Simulation summary

According to r²SCAN+rVV10, the reaction P(SiH3)3(g) + Cl* → P(SiH3)2* + SiH3Cl(g) (exchange with a surface group; the two bonds swap partners) at a surface Ge atom on Cl-terminated Ge(111) (1.25 nm² surface cell) (remark: the saddle covers only part of the step) has a ZPE shift of the forward reaction barrier, from the adsorbed state of 0.08 eV and a ZPE(TS) − ZPE(separated reactants) of 0.08 eV.
According to r²SCAN+rVV10, the reaction O-H* + Co(iPr-amd)2 → O-Co(iPr-amd)* + HiPr-amd (first ligand exchange; iPr-amd = N,N'-diisopropylacetamidinato) on α-cristobalite SiO2(101) surface with a single-silanol density of 4.9 nm⁻² (1.63 nm² surface cell) (remark: its electronic state is in doubt) has a ZPE shift of the forward reaction barrier, from the adsorbed state of -0.06 eV and a zero-point energy correction to the adsorption energy before reaction of 0.04 eV.
According to r²SCAN+rVV10, the reaction Ti(NMe2)4 → Ti(NMe2)3* + NMe2* (dissociative adsorption) on bare Au(111) (1.16 nm² cell) has a ZPE shift of the forward reaction barrier, from the adsorbed state of -0.01 eV, a ZPE(TS) − ZPE(separated reactants) of -0.02 eV, a zero-point energy correction to the adsorption energy before reaction of 0.00 eV and a ZPE(product) − ZPE(separated reactants) of -0.03 eV.
According to r²SCAN+rVV10, the reaction O-Zr(NMe2)3* → O-ZrH(NMe2)2* + MeN=CH2 (β-hydride elimination; following O-H* + Zr(NMe2)4 → O-Zr(NMe2)3* + HNMe2; the grafted Zr is bonded to two O of the surface) on monoclinic ZrO2(-111) hydroxylated to 4.5 bridging OH/nm² (1.33 nm² supercell) has a zero-point correction to the activation barrier of -0.12 eV and a zero-point correction to ΔE_rxn to the separated products of -0.21 eV.
According to r²SCAN+rVV10, the reaction N2H4 → NHNH2* + H* (dissociative adsorption) on Ti(0001) clean surface (1.19 nm² surface cell) (remark: may bind too weakly, as it quenches the slab's magnetism in r2SCAN+rVV10; r2SCAN+rVV10's magnetism here may be an artefact) has a ZPE shift of the forward reaction barrier, from the adsorbed state of -0.17 eV and a zero-point energy correction to the adsorption energy before reaction of 0.06 eV.
At the r²SCAN+rVV10 level, the reaction O-In(NMe2)2* + H2O → O-In(NMe2)(OH)* + HNMe2 (co-reactant's ligand exchange; following O-H* + In(NMe2)3 → O-In(NMe2)2* + HNMe2; the grafted In is bonded to one O and two OH of the surface) on hydroxylated β-Ga2O3(010) with a terminal-OH coverage of 5.8 per nm² and a bridging-OH coverage of 5.8 per nm² (1.37 nm² surface cell) (remark: the saddle covers only a later part of the step) shows a zero point energy correction to the activation barrier from the path's start of -0.01 eV and a ZPE(TS) − ZPE(separated reactants) of 0.20 eV.
At the r²SCAN+rVV10 level, the etch step (*N)2SiF2 + H(g) → (*N)SiF2• + *NH (H• breaking the Si-N back bond, from the N side; once the site has reacted with 1 HF) on amorphous Si3N4 with 4.3 F and 4.3 NH per nm² (at a site with one Si that starts bonded to F at 1.58, F at 1.58, N at 1.72 and N at 1.74 Å, whose 1.74 Å bond breaks, 1.16 nm² cell) (remark: one patch of a glass that a learned potential made; one site of one small amorphous model; the surface is metastable, as it has a lower form) shows a zero-point energy term ΔZPE in the reaction barrier from the adsorbed state of 0.05 eV, a ΔZPE (separated reactants → TS) of 0.08 eV and a ZPE correction to the reactant adsorption energy of 0.03 eV.
According to r²SCAN+rVV10, the reaction In(CH3)2* + H* → InCH3* + CH4(g) (elimination from an adsorbed fragment; the group's CH3 leaves with the other site's H) at two bonded surface atoms (Al-H and N-In(CH3)2) on otherwise clean AlN(10-10) (1.23 nm² supercell) (remark: the saddle covers only a later part of the step; the surface rearranged as it relaxed) has a zero-point correction to the activation barrier (from the start of the path) of -0.07 eV.
According to r²SCAN+rVV10, the ligand transfer F* + SiCl(CH3)3 → Cl* + SiF(CH3)3, which hands Cl to a top Hf atom (originally bonded to 5 F and 1 O) on a-HfO2 with 6.7 F/nm² (1.19 nm² surface cell) (remark: one patch of a glass that a learned potential made; the surface is metastable, as it has a lower form) has a difference in zero-point energy between the transition state and the adsorbed state (TS minus adsorbed) of -0.02 eV, a ΔZPE of the transition state relative to the separated reactants of -0.01 eV, a zero-point correction to the adsorption energy before reaction of 0.01 eV and a difference in zero-point vibrational energy between the separated products and the separated reactants of 0.01 eV.
At the r²SCAN+rVV10 level, the reaction O-H* + Ti(C5Me5)(OMe)3 → O-Ti(OMe)3* + C5Me5H (first ligand exchange) on hydroxylated (001) surface of anatase TiO2, bearing 4.7 terminal OH groups per square nanometre (1.28 nm² surface cell) shows a ZPE shift of the forward reaction barrier, from the adsorbed state of -0.11 eV, a ZPE(TS) − ZPE(separated reactants) of -0.11 eV, a zero-point energy correction to the adsorption energy before reaction of 0.00 eV and a zero-point vibrational contribution to the energy of reaction, from isolated reactants to isolated products of 0.04 eV.
At the r²SCAN+rVV10 level, the reaction H* + H* → H2(g) (recombinative desorption) at two bonded surface atoms (In-H and P-H) on otherwise clean InP(111)A-2×2 (1.80 nm² cell) shows a zero-point correction to the activation barrier of -0.10 eV and a change in the reaction energy on including ZPE, with the products fully separated of -0.11 eV.
At the r²SCAN+rVV10 level, the etch step (*Si)2(*SiF)GeF + HF(g) → (*Si)2GeF2 + *SiHF (HF breaking the Ge-Si dimer bond) on Si0.5Ge0.5(100)-(2×1), with one F on each dimer atom (at a site where one Ge atom starts bonded to F at 1.74, Si at 2.40, Si at 2.41, Si at 2.46 Å, 1.22 nm² cell) (remark: one random arrangement of the alloy) shows a difference in zero-point energy between the transition state and the adsorbed state (TS minus adsorbed) of -0.08 eV and a zero-point correction to the adsorption energy before reaction of 0.07 eV.
According to r²SCAN+rVV10, the reaction AsH2C(CH3)3(g) + CH3* → AsHC(CH3)3* + CH4(g) (exchange with a surface group; the molecule's H atom bonds to the surface group's C atom, and the rest of the molecule stays on the surface) at a surface Ga atom on otherwise clean GaP(110) (H* on a neighboring P, 1.25 nm² periodic cell) has a vibrational zero-point contribution to the energy barrier from the adsorbed state of -0.08 eV, a ΔZPE (separated reactants → transition state) of -0.06 eV, a zero-point energy correction to the adsorption energy before reaction of 0.02 eV and a vibrational zero-point energy of the separated products relative to the separated reactants of 0.03 eV.
At the r²SCAN+rVV10 level, the reaction H* + H* → H2(g) (recombinative desorption) at two top atoms that face each other across a trough (In-H and N-H) on otherwise clean InN(10-10) (1.61 nm² cell) shows a zero-point correction to the activation barrier of -0.09 eV and a change in the reaction energy on including ZPE, with the products fully separated of -0.19 eV.
At the r²SCAN+rVV10 level, the etch step *Ga + *AsH2 + HCl(g) → *Ga-Cl + AsH3(g) (HCl turning AsH2 into AsH3; once the site has reacted with 2 HCl) on pristine GaAs(110) (1.35 nm² surface cell) shows a zero-point energy term ΔZPE in the reaction barrier from the adsorbed state of -0.07 eV, a ΔZPE (separated reactants → TS) of -0.05 eV, a ZPE correction to the reactant adsorption energy of 0.03 eV and a vibrational zero-point energy of the separated products relative to that of the separated reactants of 0.00 eV.
According to r²SCAN+rVV10, the reaction O-H* + InCp → O-In* + CpH (first ligand exchange) on hydroxylated (110) face of rutile SnO2 with 4.7 terminal OH and 4.7 bridging OH per nm² (1.29 nm² surface cell) (remark: sensitive to the slab's thickness) has a ZPE shift of the forward reaction barrier, from the adsorbed state of -0.19 eV, a ZPE(TS) − ZPE(separated reactants) of -0.16 eV and a zero-point vibrational contribution to the energy of reaction, from isolated reactants to isolated products of -0.03 eV.
According to r²SCAN+rVV10, the ligand transfer F* + AlH(CH3)2 → H* + AlF(CH3)2, which hands H to a top Ga atom (originally bonded to 5 F) on fivefold site of GaF3(01-12) (2.01 nm² surface cell) (remark: the saddle covers only a later part of the step; the saddle may be that of another motion) has a vibrational zero-point correction to ΔE‡, relative to the first structure on the path of -0.01 eV and a ΔZPE of the transition state relative to the separated reactants of 0.10 eV.
According to r²SCAN+rVV10, the etch step COF2(g) → COF (on 1 La and 1 O) + F (on 3 La), with the surface's La-O formed (COF2 breaking its C-F bond) on unpassivated hexagonal La2O3(0001) (1.20 nm² surface cell) (remark: the path starts from an adduct; the saddle covers only a later part of the step) has a zero-point energy term ΔZPE in the reaction barrier from the adsorbed state of -0.01 eV.
According to r²SCAN+rVV10, the reaction O-H* + ZnEt2 → O-ZnEt* + C2H6 (first ligand exchange) on OH-covered a-Al2O3 with 7.2 OH nm⁻² (1.11 nm² surface cell) (remark: one patch of a glass that a learned potential made) has a ZPE shift of the forward reaction barrier, from the adsorbed state of -0.11 eV, a ZPE(TS) − ZPE(separated reactants) of -0.10 eV, a zero-point energy correction to the adsorption energy before reaction of 0.01 eV and a zero-point vibrational contribution to the energy of reaction, from isolated reactants to isolated products of 0.01 eV.
At the r²SCAN+rVV10 level, the reaction I* + H* → HI(g) (recombinative desorption) at the two atoms of one dimer (Si-I and Si-H) on otherwise chlorine-covered, 2×1-reconstructed (001) surface of silicon (2.36 nm² supercell) (remark: the saddle may be that of another motion) shows a zero-point correction to the activation barrier of -0.07 eV.
According to r²SCAN+rVV10, the ligand transfer Cl* + HBr → Br* + HCl, which hands Br to a top Ni atom (originally bonded to 5 Cl) on NiCl2 surface with (10-14) orientation (1.44 nm² surface cell) (remark: the saddle may be that of another motion) has a difference in zero-point energy between the transition state and the adsorbed state (TS minus adsorbed) of 0.00 eV and a ΔZPE of the transition state relative to the separated reactants of 0.03 eV.
At the r²SCAN+rVV10 level, the reaction O-ZnMe* + H2O → O-Zn(OH)* + CH4 (co-reactant's ligand exchange; following O-H* + ZnMe2 → O-ZnMe* + CH4; the grafted Zn is bonded to two O of the surface) on a-InGaZnO4 surface with an areal OH density of 6.9 × 10¹⁴ cm⁻² (1.16 nm² supercell) (remark: one patch of a glass that a learned potential made) shows a vibrational zero-point contribution to the energy barrier from the adsorbed state of -0.12 eV, a ΔZPE (separated reactants → transition state) of -0.01 eV, a zero-point energy correction to the adsorption energy before reaction of 0.11 eV and a vibrational zero-point energy of the separated products relative to the separated reactants of 0.08 eV.
At the r²SCAN+rVV10 level, the etch step (*As)2(*AsBr)InBr → the surface without it + InBr(g) (InBr leaving; once the site has reacted with 1 Br2) on clean In0.5Ga0.5As(110) surface (1.46 nm² surface cell) (remark: it's only for a move to another site; the alloy is an ordered stand-in; the saddle may be that of another motion) shows a zero-point correction to the activation barrier of -0.04 eV.